First-principles data

[r2SCAN meta-GGA] ordered SrSe0.25S0.75 (C2/m, no. 12): formation energy per atom = -2.4 eV per atom
[r2SCAN+rVV10] Ag2BeSnS4 (silver beryllium tin sulfide) (I-42m, no. 121): magnetization M = 0.0 μ_B/atom
[r2SCAN meta-GGA] shandite-type Sn2Ni3S2: bulk modulus B0 = 82 GPa
[diffusion Monte Carlo on cohesion (with LDA's fixed nodes)] Mg3BO3F3 (P6_3/m, no. 176): DMC cohesive energy = 5.52 eV per atom
[r2SCAN+rVV10] Au3AsTe4 (Pmn2_1, no. 31): formation energy per atom = 0.1 eV per atom
[HSE06 hybrid DFT] In2AlP3 (indium aluminum phosphide) (Imm2, no. 44): calculated minimum direct band gap = 2.12 eV
[r2SCAN meta-GGA] KTlSe3 (Cmc21), (001) surface: surface energy γ = 0.2 J/m²
[G0W0 with spin-orbit coupling] Ca2MoO5 (calcium molybdenum oxide) (P1, no. 1): calculated energy gap = 4.7 eV
[r2SCAN+U] FeMgGe2O6 (C2/c, no. 15): bulk modulus B0 = 132 GPa
[r2SCAN meta-GGA] LiSrSb (lithium strontium antimonide) (Pnma, no. 62), (0 1 3) slab: surface energy γ = 0.7 J/m²
[r2SCAN meta-GGA] intermetallic Sc3Ir2 (I4/mcm, no. 140): ρ = 9.26 g/cc, energy relative to the most stable decomposition products = 43 meV per atom, cohesive energy (E_coh) = 6.17 eV per atom, electronic DOS g(EF) = 0.60 per eV per atom
[r2SCAN meta-GGA] Zn2Li3SbO6 (C2/m, no. 12): magnetization M = 0.0 μ_B/atom
[r2SCAN meta-GGA] V12FeGe3 (Pmmm): magnetization M = 0.0 μ_B/atom
[r2SCAN meta-GGA] HfTi5N4 (C2/m), (11-2) surface: WF = 3.2 eV
[G0W0 from HSE06] CaFe3Ti4O12 (calcium iron titanium oxide) (Im-3, no. 204): smallest same-spin direct gap from G0W0 on top of HSE06 = 1.99 eV, spin splitting of the conduction band edge (HSE06+G0W0) = 0.00 eV, HSE06+G0W0 band gap = 1.97 eV, energy separation between spin-up and spin-down valence band maxima from one-shot GW on HSE06 = 0.97 eV
[r2SCAN meta-GGA] Ga2GeSe (I-42d, no. 122): bulk modulus B0 = 60 GPa